First-principles data

[r2SCAN] monoclinic ZrTi3Si4 (space group Pm): elastic constant (C44) = 149 GPa, elastic constant (C55) = 98.6 GPa, elastic constant (C66) = 93.0 GPa, elastic constant (C15) = -4.3 GPa, elastic constant (C25) = 2.8 GPa, elastic constant (C35) = -5.3 GPa
[r2SCAN] tetragonal Sc2Cu3Ag (space group P4mm): reflectance (450 nm) = 47 %, reflectance (550 nm) = 47 %, reflectance (633 nm) = 44 %, reflectance (650 nm) = 44 %
[r2SCAN] hexagonal GaHfTa2N2 (space group P63/mmc): states at Fermi level with spin-orbit coupling = 0.35 per eV per atom
[r2SCAN] orthorhombic Pt6Zn5In (space group Immm): plasma frequency = 6.92 eV, rms Fermi velocity = 11.9 ×10⁵ m/s, resistivity times mean free path = 12.8 ×10⁻¹⁶ Ω m², lowest plasma frequency = 6.12 eV, highest plasma frequency = 8.21 eV, resistivity times mean free path along best axis = 9.10 ×10⁻¹⁶ Ω m²
[r2SCAN] orthorhombic Sc3Mn2PdGe3 (space group Amm2): mean Bader basin volume (Sc) = 11.4 Å³, mean Bader basin volume (Mn) = 14.9 Å³, mean Bader basin volume (Pd) = 20.9 Å³, mean Bader basin volume (Ge) = 23.5 Å³
[r2SCAN] Ba2Ag7In12 (space group P-6): states at the Fermi level = 0.36 per eV per atom
[r2SCAN] monoclinic Ca3Pd7P4 (space group C2/m): interband ε2 (3 eV) = 9.6, interband ε2 (5 eV) = 5.8
[r2SCAN] K2ZrI6 (space group R-3): r2SCAN gap without the coupling = 2.12 eV
[r2SCAN] tetragonal TiTaSi2As2 (space group P4mm): mean Bader basin volume (Ti) = 9.8 Å³, mean Bader basin volume (Ta) = 13.8 Å³, mean Bader basin volume (Si) = 15.8 Å³, mean Bader basin volume (As) = 20.0 Å³
[r2SCAN] orthorhombic Sc6Zn5Ge (space group Cmmm): bulk modulus = 84 GPa
[HSE06] triclinic Ba5La3Ga4O16 (space group P1): sizes of the largest moments within atomic spheres (O) = 0.32 μB
[r²SCAN shifted to the HSE06 gap] orthorhombic KIn2F7 (space group Immm): refractive index at long wavelengths = 1.47, electronic permittivity = 2.16, refractive index at 589 nm = 1.48, birefringence at long wavelengths = 0.011, birefringence at 589 nm = 0.013, Abbe number = 78
[r2SCAN] CeFe3B2 (space group Cmmm): plasma frequency = 3.23 eV, rms Fermi velocity = 2.79 ×10⁵ m/s, resistivity times mean free path = 14.5 ×10⁻¹⁶ Ω m², lowest plasma frequency = 2.76 eV, highest plasma frequency = 3.76 eV, resistivity times mean free path along best axis = 12.2 ×10⁻¹⁶ Ω m²
[r2SCAN] tetragonal TbNi2Si2 (space group I4/mmm): unscreened plasma energy of free electrons = 5.09 eV, least unscreened plasma energy over polarisations = 4.60 eV, lowest plasmon = 16.95 eV, plasmonic quality −ε1/ε2 at 633 nm = 0.15, sunlight absorbed by an opaque piece = 43 %, daylight through a 10 nm film = 44 %
[r2SCAN] SrMg5In2 (space group Immm) (remark: metallic, and in good metals electrons carry most of the heat): bulk over shear modulus = 1.70, longitudinal sound speed = 4.41 km/s, transverse sound speed = 2.53 km/s, mean sound speed = 2.81 km/s, Debye temperature = 280 K, minimum lattice thermal conductivity = 0.59 W/(m K)
[r2SCAN] tetragonal VPd12Au3 (space group P4/mmm): electrons per atom (filled shells, V 3d) = 3.7, band centre from the Fermi level (filled shells, V 3d) = -2.13 eV, electrons per atom (filled shells, Pd 4d) = 9.3, band centre from the Fermi level (filled shells, Pd 4d) = -2.49 eV, electrons per atom (filled shells, Au 5d) = 9.7, band centre from the Fermi level (filled shells, Au 5d) = -3.98 eV